hydroxylated wurtzite ZnO(0001), with 5.6 bridging OH per nm², after replacing 1.8 OH per nm² by F, reaction OH(surface) + HF(g) → F(surface) + H2O(g), 1.08 nm² cell by RPBE//r²SCAN+rVV10 (remark: not checked against measurements; the polar slab has an unscreened field) -> mean reaction energy (from zero up to this coverage) -0.55 eV, mean reaction energy (from 0.9 per nm² up to this coverage) -0.66 eV